First-principles data

crystal & space group & method & calculated band gap Eg [eV] \\
\hline
KLiS & P4/nmm & HSE06 & 4.17 \\